DFT results

Q: What does DFT-PBEsol give for InCu4Sn (#216) (using the AgCu4Sn cell parameters)?
A: The electronic DOS in a window of about ±0.2 eV centered on the Fermi energy is 0.232 states/eV per atom, the ħω_p (directional average) is 6.400 eV and the product of resistivity and electron mean free path, averaged over directions is 12.55 10⁻¹⁶ Ω m².

Q: What does PET-OMat-S (machine-learned potential) give for ordered MgGe0.5Si0.5As2 (#82)?
A: The lowest optical-branch frequency at the BZ center (negative for an imaginary mode) is 72.35 cm⁻¹.

Q: What does DFT-PBEsol give for HfIrCu (#63)?
A: The ΔE_f is -0.60 eV atom⁻¹.

Q: What does DFT (r2SCAN) give for LaCu2SnGe (#107)?
A: The atomic volume is 19.9 Å³ per atom.

Q: What does hybrid DFT (HSE06) give for CuTi2As3 (#115) (using the CuHf2As3 cell parameters) (remark: without LO-TO splitting)?
A: The highest phonon wavenumber at q = 0 (without LO–TO splitting) is 233 cm⁻¹.

Task: estimate the PET-MAD-S 1.6 (machine-learned potential) result for BaSrZn2SiAl (#156).
Answer: elastic constant C44 28.95 GPa, ν_VRH 0.264, longitudinal acoustic velocity (polycrystalline average) 4.174 km s⁻¹, polycrystalline transverse sound velocity 2.362 km s⁻¹ and Debye temperature Θ_D from the average sound velocity 262.3 K

Q: What does SevenNet-0 (machine-learned potential) give for A15 V3Ir (#223) (+3% [001] uniaxial strain)?
A: The energy relative to the unstrained structure is 1.555 meV per atom and the uniaxial stress σ (positive in tension) is 1.461 GPa.

Task: estimate the r2SCAN+D3(BJ) result for ordered In0.75Ga0.25Se0.5S0.5 (#160) (-1.5% [11-20] uniaxial strain).
Answer: lowest optical-branch frequency at the BZ center (negative for an imaginary mode) 18.22 cm⁻¹